At the r2SCAN+rVV10 level, Hg1 Li2 Sn1 Te4 in I-4 shows a D_calc of 5.37 g/cc, a signed distance to the hull of all other phases (positive above) of 5 meV atom⁻¹ and a cohesive energy of the solid of 2.74 eV per atom.
At the PET-OMAD, harmonic (on a structure that the potential relaxed and DFT didn't) level, Sc1 Se1 in P63/mmc shows a MLIP-predicted lowest ω_opt(Γ) (< 0 if imaginary) of 151 cm⁻¹, a highest Γ-point phonon frequency without LO-TO splitting (machine-learning potential) of 261 cm⁻¹, a minimum phonon frequency over cell-doubling q-points with a machine-learned interatomic potential (negative values denote imaginary frequencies) of 73 cm⁻¹, a most negative phonon frequency (MLIP, 0 if no imaginary modes) of 0 cm⁻¹, a highest phonon frequency from a machine-learned interatomic potential of 261 cm⁻¹ and an average phonon frequency from a machine-learning interatomic potential of 168 cm⁻¹.